transition-state theory on optB88-vdW//r²SCAN+rVV10 (no better than guessing on published processes) predicts that the initial uptake of bis(1-dimethylamino-2-propoxo)nickel with no inhibitor on bare Ru(0001) surface relative to amorphous SiO₂ with 4.1 OH nm⁻² (p_precursor = 10 Pa) (remark: r2SCAN+rVV10 missed its lab check on sticking probabilities; first steps on ideal surfaces, not a film's selectivity; one patch of a glass that a learned potential made; the slab has a lower form; this approach missed its lab check on selectivity; uptake on Ru(0001) may be too high) has a log10 of the uptake rate on Ru(0001) over that on SiO2 (150 °C) of 0.0, a log10 of the uptake rate on Ru(0001) over that on SiO2 (250 °C) of 0.0 and a log10 of the uptake rate on Ru(0001) over that on SiO2 (350 °C) of 0.0.